Within SCAN+rVV10, LiRhTe2 in P-3m1, #164 is found to have a volume of 21.2 Å3/atom.
WMoRu3Ag3 in Amm2 was studied in DFT-PBEsol, where its room-temperature resistivity equals 47.7 micro-ohm cm.
Sc2Se3 in Immm was studied in PET-OMat-S (machine-learned potential), where its lowest ω_opt(Γ) (< 0 if imaginary) equals 56.62 cm^-1.
Within hybrid DFT (HSE06), Pb3GeSn2 in P3m1, #156 is found to have a density of states within about 0.2 eV of the Fermi energy of 0.142 states/eV per atom, a G_H of 17.95 GPa, a Young's modulus E in the Hill approximation of 46.24 GPa, a c11 of 63.43 GPa, a c12 of 23.53 GPa and a c13 of 21.57 GPa.
Au9InSb2 in P-3m1, #164 was studied in r2SCAN+rVV10, where its heat of formation equals 0.04 eV atom⁻¹.
ZnLaSn in I4/mmm, #139 (at the lattice parameters of MgLaSn) was studied in DFT-PBEsol, where its calculated band gap equals 0.00 eV.
Within PBEsol+DMFT, TiAl2 in Pmmn is found to have a largest screened d-shell local moment in the paramagnetic phase of 0.191 Bohr magnetons, a maximum short-time (τ = 0) d-shell moment of 1.664 Bohr magnetons and a ratio of the quasiparticle effective mass to the band mass of 1.144.
YSc2InN4 in Pmm2, #25 (+2% biaxial strain parallel to (010)) was studied in DFT (r2SCAN), where its lattice parameter a equals 3.357 angstrom, its cell length b equals 4.599 angstrom, its length of lattice vector c equals 6.702 angstrom, its mass density equals 5.611 g/cm^3, its avg. NN distance r_NN equals 2.296 angstrom and its smallest first-neighbour distance of scandium equals 2.282 angstrom.
TiIrAgCu in F-43m, #216 (at the lattice parameters of TiIrPdCu) was studied in rMS-RPBEl, where its calculated band gap equals 0.00 eV.
Within SG4, Pt6AgSb in Fm-3m, #225 is found to have a volume of 15.7 Å3/atom.
Be2CdS2Se in Cmc21, #36 was studied in DFT (r2SCAN), where its lowest ω_opt(Γ) (< 0 if imaginary) equals 64.81 cm^-1, its mean high-frequency relative permittivity equals 5.613 and its static refractive index n(0) averaged over directions equals 2.369.
ordered In0.25Al0.75As in I4/mmm, #139 was studied in DFT-PBEsol, where its density of states within about 0.2 eV of the Fermi energy equals 0.485 states/eV per atom, its G_H equals 26.76 GPa, its Young's modulus E in the Hill approximation equals 72.57 GPa, its c11 equals 163.4 GPa, its c12 equals 44.23 GPa and its c13 equals 43.15 GPa.